BiSb₃Se₆ (Pm, no. 6) was studied in HSE06+D3(BJ), where its mean atomic volume equals 26.0 Å³/atom. Within r2SCAN, Al3BP3Sb (P3m1) (at 4 GPa) is found to have a lowest zone-centre optic mode frequency (negative when imaginary) of 45.23 cm^-1. Within LDA, MgTiRhIn (F-43m, no. 216) is found to have a lowest zone-centre optic mode frequency (negative when imaginary) of 162.5 cm^-1 and a signed birefringence (n_ε − n_ω) of 0.000. ordered Mg₀.₈Zn₀.₂Se (I-4m2, no. 119) was studied in HSE06, where its calculated band gap equals 3.27 eV. Within DSH, SrSi₄O₉ (C2, no. 5) is found to have a calculated smallest valence-to-conduction band gap at the same k-point of 8.741 eV. Within PBEsol, BiAlO₂S (P4mm, no. 99) is found to have a compression modulus of 116 GPa. Within PBEsol, InGa2N2As (P3m1) (at 10 GPa) (remark: without LO-TO splitting) is found to have a highest phonon wavenumber at q = 0 (without LO–TO splitting) of 676 cm^-1. CsRbS (R-3m, no. 166) was studied in LDA, where its mean atomic volume equals 37.8 Å³/atom. Ca₂PdAu (Fm-3m, no. 225) (biaxially strained by +1% in the (110) plane) was studied in PBEsol (remark: without LO-TO splitting), where its highest phonon wavenumber at q = 0 (without LO–TO splitting) equals 215 cm^-1. Within PET-OMat-S (machine-learned potential), ZrV2C (P63/mmc) (remark: without LO-TO splitting) is found to have a highest phonon wavenumber at q = 0 (without LO–TO splitting) of 652 cm^-1. AgAl3 (Pmmm) was studied in BEEF-vdW (remark: without LO-TO splitting), where its highest phonon wavenumber at q = 0 (without LO–TO splitting) equals 289 cm^-1. Y₂CuZn (P4/mmm, no. 123) was studied in HSE06, where its elastic-constant Debye temperature T_D equals 297.8 K.